First-principles data

RhPrSi₂ in #63 was studied in r²SCAN, where its absorptive part of the interband relative permittivity at 0.5 eV equals 45, its absorptive part of the interband relative permittivity at 0.75 eV equals 29, its absorptive part of the interband relative permittivity at 1 eV equals 23, its absorptive part of the interband relative permittivity at 1.25 eV equals 17, its absorptive part of the interband relative permittivity at 1.5 eV equals 12 and its absorptive part of the interband relative permittivity at 2 eV equals 13.
Pt₂YO₆ in #162 was studied in r²SCAN, where its absorptive part of the interband relative permittivity at 0.5 eV equals 5.9, its absorptive part of the interband relative permittivity at 0.75 eV equals 6.8, its absorptive part of the interband relative permittivity at 1 eV equals 2.9, its absorptive part of the interband relative permittivity at 1.25 eV equals 0.30, its absorptive part of the interband relative permittivity at 1.5 eV equals 0.44 and its absorptive part of the interband relative permittivity at 2 eV equals 0.30.
PdBaAs in #187 was studied in r2SCAN+rVV10, where its absorptive part of the interband relative permittivity at 0.5 eV equals 1.2, its absorptive part of the interband relative permittivity at 0.75 eV equals 4.9, its absorptive part of the interband relative permittivity at 1 eV equals 29, its absorptive part of the interband relative permittivity at 1.25 eV equals 5.8, its absorptive part of the interband relative permittivity at 1.5 eV equals 2.3 and its absorptive part of the interband relative permittivity at 2 eV equals 14.
MgIn4Ga4 in I4/mmm was studied in r²SCAN, where its absorptive part of the interband relative permittivity at 3 eV equals 4.9 and its absorptive part of the interband relative permittivity at 5 eV equals 1.0.
Within r²SCAN, RuMgP in #62 is found to have an absorptive part of the interband relative permittivity at 3 eV of 15 and an absorptive part of the interband relative permittivity at 5 eV of 8.8.
Within r²SCAN, InRhBa in #62 is found to have an absorptive part of the interband relative permittivity at 0.5 eV of 44, an absorptive part of the interband relative permittivity at 0.75 eV of 34, an absorptive part of the interband relative permittivity at 1 eV of 27, an absorptive part of the interband relative permittivity at 1.25 eV of 23, an absorptive part of the interband relative permittivity at 1.5 eV of 26 and an absorptive part of the interband relative permittivity at 2 eV of 20.
Within r2SCAN+rVV10, La10Ga5Br4 in I4/mcm is found to have an absorptive part of the interband relative permittivity at 0.5 eV of 33, an absorptive part of the interband relative permittivity at 0.75 eV of 31, an absorptive part of the interband relative permittivity at 1 eV of 28, an absorptive part of the interband relative permittivity at 1.25 eV of 23, an absorptive part of the interband relative permittivity at 1.5 eV of 21 and an absorptive part of the interband relative permittivity at 2 eV of 18.
Within r²SCAN, HgPd in #198 is found to have an absorptive part of the interband relative permittivity at 0.5 eV of 128, an absorptive part of the interband relative permittivity at 0.75 eV of 63, an absorptive part of the interband relative permittivity at 1 eV of 30, an absorptive part of the interband relative permittivity at 1.25 eV of 15, an absorptive part of the interband relative permittivity at 1.5 eV of 14 and an absorptive part of the interband relative permittivity at 2 eV of 10.
Ru₅FeTi₆ in #71 was studied in r²SCAN, where its absorptive part of the interband relative permittivity at 0.5 eV equals 16, its absorptive part of the interband relative permittivity at 0.75 eV equals 16, its absorptive part of the interband relative permittivity at 1 eV equals 15, its absorptive part of the interband relative permittivity at 1.25 eV equals 16, its absorptive part of the interband relative permittivity at 1.5 eV equals 21 and its absorptive part of the interband relative permittivity at 2 eV equals 35.
Y2HfIr4Si3 in P-4m2 was studied in r²SCAN, where its absorptive part of the interband relative permittivity at 3 eV equals 15 and its absorptive part of the interband relative permittivity at 5 eV equals 9.8.
Within r²SCAN, Hf₄CN in #109 is found to have an absorptive part of the interband relative permittivity at 3 eV of 9.4 and an absorptive part of the interband relative permittivity at 5 eV of 8.4.
Within r²SCAN, ZnIn in P21/m is found to have an absorptive part of the interband relative permittivity at 0.5 eV of 58, an absorptive part of the interband relative permittivity at 0.75 eV of 52, an absorptive part of the interband relative permittivity at 1 eV of 39, an absorptive part of the interband relative permittivity at 1.25 eV of 29, an absorptive part of the interband relative permittivity at 1.5 eV of 36 and an absorptive part of the interband relative permittivity at 2 eV of 31.